[rev-vdW-DF2] Q³ α-cristobalite SiO2(101) surface (4.9 SiOH nm⁻²), band of the Hf-O stretch of O bonded to Hf (one mode per cell) at the reacting site after the step O-HfCl3* + O → O-HfOCl2* + Cl (earlier: HfCl4 binds at O-H and loses Cl as HCl), 1.6 nm² cell (remark: such values missed their lab check in r2SCAN+rVV10; the product may have lower forms): ω_harm = 603 cm⁻¹
[PBEsol at r2SCAN's lattice] β-Ga2O3 (C2/m), Ca on Ga's site next to N on O's site, charge +3, at a 6-fold site of Ga and a 3-fold site of O, C1 symmetry, local vibrational mode: the highest of 2 (remark: its lab check passed, but had no case like this): harmonic vibrational wavenumber = 1080 cm⁻¹
[rev-vdW-DF2] hydrogen-terminated silicon (100)-(2×1) with one hydrogen atom at each end of every dimer, band of the rock of CH3 bonded to N (mixed with the antisymmetric N-C stretch of CH3 bonded to N; the 3rd highest in wavenumber of 3 such; 2 modes per cell) at the reacting site after the step Si-H* + Mo(NtBu)2(NMe2)2 → Si-Mo(NtBu)2(NMe2)* + HNMe2, 1.2 nm² cell (remark: the product may have lower forms): harmonic freq. (intensity-weighted avg.) = 1032 cm⁻¹
[r2SCAN+rVV10] clean Mo(110), gain peak (mostly the C-O stretch of CO bonded to W; the lower in wavenumber of 2 such) in the infrared difference spectrum (after less before, reacting groups only, field normal to the surface, 20 cm-1 line width) of the step W(CO)6 → W(CO)5* + CO*, 1.1 nm² cell (remark: such values missed their lab check in r2SCAN+rVV10; the product may have lower forms): ω_harm = 2062 cm⁻¹
[hybrid DFT (HSE06)] 2H-WSe2 (P63/mmc), Nb on W's site next to O on Se's site, 2H polytype, at the measured lattice, charge -1, Cs symmetry, local vibrational mode: the highest of 5: harmonic vibrational wavenumber = 534 cm⁻¹
[rev-vdW-DF2] hydroxylated α-Al2O3(0001), with 15.3 bridging OH per nm², band of the rock of CH3 bonded to Si (mixed with the bend of OH bonded to two Al; the highest in wavenumber of 3 such; 2 modes per cell) at the reacting site before the step O-SiMe3* + Al2Me6 → O-Al2Me5* + SiMe4 (earlier: SiMe3(NMe2) binds at O-H and loses NMe2 as HNMe2), 1.4 nm² cell (remark: such values missed their lab check in r2SCAN+rVV10): harmonic freq. (intensity-weighted avg.) = 822 cm⁻¹
[rev-vdW-DF2] clean Ru(0001), band of the antisymmetric deformation of CH3 bonded to N (the lower in wavenumber of 2 such; 2 modes per cell) at the reacting site after the step SiMe3* → SiMe2* + Me* (earlier: SiMe3(NMe2) dissociates at its bond to NMe2), 1.0 nm² cell (remark: such values missed their lab check in r2SCAN+rVV10; the product may have lower forms): harmonic freq. (intensity-weighted avg.) = 1345 cm⁻¹
[RPBE at r2SCAN's lattice] monoclinic hafnium oxide, H–Ta complex (H(i)–Ta(Hf)), charge -1, C1 symmetry, local vibrational mode: the 3rd highest of 3: harmonic vibrational wavenumber = 990 cm⁻¹
[rev-vdW-DF2] amorphous InGaZnO4 surface carrying 6.9 × 10¹⁴ OH/cm², band of the bend of OH bonded to Ga and In (the 2nd highest in wavenumber of 3 such; one mode per cell) at the reacting site after the step O-H* + O-SiH2(NEt2)* → (O)2SiH2* + HNEt2 (earlier: SiH2(NEt2)2 binds at O-H and loses NEt2 as HNEt2), 1.2 nm² cell (remark: such values missed their lab check in r2SCAN+rVV10; one small patch, and a learned potential made the glass; the product may have lower forms): ω_harm = 927 cm⁻¹
[DFT (PBEsol)] clean W(110), band of the wag of CH2 bonded to C and S (mixed with the rock of CH3 bonded to C; one mode per cell) at the reacting site after the step EtSH → SEt* + H* (EtSH dissociates at a bond to H), 1.1 nm² cell (remark: such values missed their lab check in r2SCAN+rVV10; the product may have lower forms): ω_harm = 1181 cm⁻¹
[DFT (r2SCAN)] ZnO (zinc oxide), Al dopant on a Zn site (Al(Zn)), charge +1, C3v symmetry, local vibrational mode: the highest of 5, 2-fold degenerate (remark: its lab check passed, but had no case like this): harmonic vibrational wavenumber = 697 cm⁻¹
[HSE06 at r2SCAN's lattice] 4H-silicon carbide (P63mc, #186), Si–Si complex (Si(C)–Si(C)), 4H polytype, charge +1, Cs symmetry, local vibrational mode: the 2nd highest of 3, in a phonon gap (remark: its lab check passed, but had no case like this): harmonic vibrational wavenumber = 666 cm⁻¹
[DFT (r2SCAN)] 2H-molybdenum disulfide, N–N complex (N(S)–N(S)), 2H polytype, at the measured lattice, charge 0, D3h symmetry, local vibrational mode: the highest of 4, mainly a stretch of N-N (remark: the structure may be metastable in r2SCAN): harmonic vibrational wavenumber = 761 cm⁻¹, harmonic LVM frequency (defect nitrogen pair as ¹⁵N¹⁵N instead of ¹⁴N¹⁴N) = 736 cm⁻¹
[RPBE at r2SCAN's lattice] bixbyite In2O3 (Ia-3), W on In's site next to interstitial O, charge +3, C1 symmetry, local vibrational mode: the only one found about its light atoms, mainly a stretch of O-O (remark: its lab check passed, but had no case like this): harmonic vibrational wavenumber = 886 cm⁻¹
[rev-vdW-DF2] clean Ir(111), band of the C-H stretch of CH bonded to two C, Ir and Ru (one mode per cell) at the reacting site after the step Ru(EtCp)2 → C14H17Ru* + H* (Ru(EtCp)2 dissociates at a C-H bond of an ethyl's CH3), 1.0 nm² cell (remark: such values missed their lab check in r2SCAN+rVV10; the product may have lower forms): ω_harm = 2521 cm⁻¹
[HSE06 at r2SCAN's lattice] CdTe (cadmium telluride), P–In complex (P(Te)–In(Cd)), charge 0, C3v symmetry, local vibrational mode: the highest of 2, mainly a stretch of In-P: ω_harm (64-site cell, 1 k-point) = 318 cm⁻¹